Calculated properties

* SrSnNb2O8 [C2/m]: HSE06 hybrid DFT ρ 4.330 g/cm^3, mean nearest-neighbor separation 1.899 Å, length of lattice vector a 9.106 Å, b lattice parameter 5.986 Å, c-axis lattice parameter 7.318 Å, ∠(a, c) of the conventional cell 89.31 °
* Sr₂Hf₃O₈ [C2/m]: r2SCAN meta-GGA volume per atom 15 Å3/atom